Calculated properties

formula	space group	case	method	remark	electron affinity (EA) [eV]
monoclinic yttrium lead telluride (Y$_2$PbTe$_4$)	C2/m	(001) slab, 13.6 Å thick	BEEF-vdW	-	5.07
orthorhombic potassium lithium copper chloride (KLiCu$_2$Cl$_4$)	I222	(001) slab, 8.0 Å thick	HSE	-	2.37
monoclinic hafnium zirconium titanium sulfide (Hf$_2$ZrTi$_2$S$_{10}$)	C2/m	two-dimensional (2D) nanosheet, 1-layer	HSE06+D3(BJ)	-	5.34
Ga4AlPSb4	R3m	(11-20) surface, 6.4 Å film	HSE	-	4.53
Mo$_4$WS$_4$Se$_6$	-	Te-for-Se substitution (site 1 of 6) in a sheet, 1/12 substitution	HISS	doubtful	4.14
rhombohedral Li$_4$BaBi$_2$ intermetallic	R-3m	(11-20) slab, 12.1 Å thick	r2SCAN+D3(BJ)	-	2.86
monoclinic In$_5$Cl$_3$I$_2$ (010) surface	C2/m	9.5 Å thick	HSE	-	2.68
hexagonal calcium zinc germanide (CaZnGe)	P6$_3$/mmc	(11-20) slab, 8.5 Å thick	r²SCAN	-	3.31
rhombohedral lithium strontium silver phosphide (Li$_2$SrAg$_2$P$_2$)	R-3m	(10-11) slab, 11.0 Å thick	rev-vdW-DF2	-	3.46
titanium vanadium oxide (TiVO$_4$)	-	(010) slab, ~8 Å thick ({100} of the parent tetragonal lattice), outermost O replaced by Se	r²SCAN	-	4.77
Hf2ZrS2Se4	-	neutral Hf vacancy in a sheet, 27-atom cell	r²SCAN	doubtful: the cell, or its vacuum, may be too small for this result	6.18
tungsten telluride	-	two-dimensional (2D) nanosheet	HISS+SOC	-	3.64
PtTeSe4	P-1	sheet, 1 layer	HSEsol	-	4.54
orthorhombic chromium gallium selenide (CrGaSe$_3$)	Cmc2$_1$	two-dimensional (2D) nanosheet, 1-layer	LDA	-	5.05
monoclinic Al$_2$NP (010) surface	Cm	6.9 Å thick	r2SCAN+D4	-	3.49
monoclinic hafnium tin selenide (Hf$_3$SnSe$_8$)	P2/m	two-dimensional (2D) nanosheet, 1-layer	r2SCAN+D3(BJ)	-	5.80
rhombohedral lanthanum gold oxide (LaAuO)	R-3m	(11-20) slab, 4.1 Å thick	r2SCAN+D3(BJ)-ATM	-	2.51
monoclinic lutetium bismuth oxide (LuBiO$_4$)	C2/c	(010) slab, 10.9 Å thick	HSEsol+SOC	-	5.82
cubic magnesium silicide (111) surface	Fm-3m	7.3 Å thick	r2SCAN+rVV10	-	2.52
orthorhombic GeSi$_3$ (001) surface	Pmmn	hydrogen-terminated film, 5.5 Å thick	EV93	-	2.89
monoclinic BiCaBS$_4$	C2/m	two-dimensional (2D) nanosheet, 1-layer	TASK	-	3.14
trigonal lanthanum copper sulfide (LaCuS$_2$)	P3m1	(11-20) slab, 6.1 Å thick	LDA	-	3.02
tetragonal YTOS (101) surface	I4/mmm	11.1 Å thick	HISS	-	3.08
tetragonal cesium gold manganese bromide (Cs$_2$AuMnBr$_6$)	I4/mmm	(100) slab, 15.4 Å thick	HISS	-	5.71